Q: What does DFT-PBE give for monoclinic Al2InGaN4 [Pm, monoclinic]?
A: The bulk modulus K is 166 GPa.

Task: estimate the DFT-PBEsol result for the (11-20) face of millerite (NiS) (4.7-Å-thick slab).
Answer: avg. NN distance rNN 2.185 angstrom, slab thickness between the outermost nuclei 3.312 angstrom and minimum nearest-neighbour distance 2.183 angstrom

Q: What does DFT-PBEsol give for the (110) surface of AgGaTe2 [I-42d] (4.5 Å film)?
A: The electron affinity is 3.78 eV.

Q: What does MACE-MPA-0 (machine-learned potential) give for tetragonal ScMn2AlC [P4/mmm, tetragonal]?
A: The mean atomic volume is 13.2 A^3/atom.

Task: estimate the PET-OMat-S (machine-learned potential) result for neutral Si(i) in monoclinic Sn2GeSi5 [Cm, monoclinic] (32 atoms per supercell, pure elements as reference).
Answer: formation energy 2.60 eV

Task: estimate the PBE+D3(BJ) result for monoclinic TaMoS2Se2 [Cm, monoclinic].
Answer: density of states within about 0.2 eV of the Fermi energy 0.492 states/eV per atom

Q: What does DFT-PBEsol give for the orthorhombic Mg5ZnO6(010) surface [Cmmm, orthorhombic] (6.3-Å-thick slab)?
A: The electron affinity is 2.13 eV.

Q: What does revPBE give for rhombohedral LaScBiAlO6 [R3, rhombohedral] (remark: doubtful: it includes the strain energy of another functional's geometry)?
A: The ΔHf is -2.47 eV per atom.